First-principles data

amorphous SiO2 slab bearing 4.1 surface Si-CH3 groups per nm², aniline adsorbed, in-plane cell area 1.45 nm² by transition-state theory on rev-vdW-DF2//r2SCAN+rVV10 (remark: not checked against measurements; one patch of a glass that a learned potential made; the slab may have a lower form) => Arrhenius desorption activation energy of the intact molecule at 250 °C 0.64 eV, 150 °C rate constant for desorption as the intact molecule, as log10(k/s⁻¹) 9.2, 250 °C rate constant for desorption as the intact molecule, as log10(k/s⁻¹) 10.7, 350 °C rate constant for desorption as the intact molecule, as log10(k/s⁻¹) 11.7, 450 °C rate constant for desorption as the intact molecule, as log10(k/s⁻¹) 12.3